First-principles data

Formula, Symmetry, Method, Calculated band gap Eg [eV]
MgSeO3 (magnesium selenite), P213, DFT (PBE), 4.30
CaTiN2, Pmmn, an optimally tuned hybrid, 1.76
CaCO3 (calcium carbonate), R32, HSE06 hybrid DFT, 7.07
TlSbO2, C2/c, DD-r²SCANH with spin-orbit coupling, 2.28
Lu2MgTiO6, C2/m, HSE06 hybrid DFT, 2.93
Rb4(O2)Br2, I4/mmm, HSE06 hybrid DFT, 2.63
ZnBeGe2N4, Pmm2, r²SCANh, 3.22
AlMo(OH)6, R3, r²SCAN+U+rVV10, 4.22
V2FeNiP2, Pmc21, r2SCAN meta-GGA, 0.00
SrSiP2, I-42d, r²SCANh, 2.00
BaGa2B2O7, Cmcm, HSE06 hybrid DFT, 5.99
orthorhombic perovskite cadmium hafnate, -, r2SCAN meta-GGA, 3.10